formula & space group & case & method & longest distance from As to its first shell of neighbours [Å] & change in volume [%] \\
\hline
Cs$_{2}$Al$_{2}$As$_{2}$S & C2/m & pressure: 6 GPa & HSE06 & 2.466 & -14.18 \\